CuPt-ordered Ga2PAs (space group R3m), -1.5% uniaxial strain along [0001] by r2SCAN+D3(BJ) → atomic volume 21.2 Å3/atom